Simulation summary

When a neutral sodium vacancy (V_Na) (site 1 of 2) in Na₂MnSnSe₄ (space group P4̄) (cell size N_atoms = 32) is calculated with r2SCAN, the total spin magnetic moment of the cell is 1 μB and the highest spin moment of any atom is 4.444 μB.